First-principles data

Crystal & System & Theory & Remark & Lower limit of the log10 uptake rate ratio (H-terminated Ge/SiO$_{2}$) at 250 °C & Lower limit of the log10 uptake rate ratio (H-terminated Ge/SiO$_{2}$) at 350 °C & High end of the range of log10(rate of uptake on Ge with H termination / rate on SiO$_{2}$) at 250 °C & High end of the range of log10(rate of uptake on Ge with H termination / rate on SiO$_{2}$) at 350 °C \\
\hline
(100)-oriented Ge substrate (2×1, every dimer atom bonded to one H) relative to an amorphous SiO$_{2}$ substrate (4.1 OH/nm²) & initial uptake of tricarbonyl(trimethylenemethane)ruthenium with no inhibitor, precursor pressure at the surface 10 Pa & transition-state theory on HSE06-D3(BJ)//r2SCAN+rVV10 (no better than guessing on published processes) & r2SCAN+rVV10 missed its lab check on sticking probabilities; first steps on ideal surfaces, not a film's selectivity; one patch of a glass that a learned potential made; the limits are for a further step that takes 1 s or no time; the reference surface relaxed to a lower form; the slab has a lower form; this approach missed its lab check on selectivity & -7.1 & -5.6 & -4.9 & -1.6 \\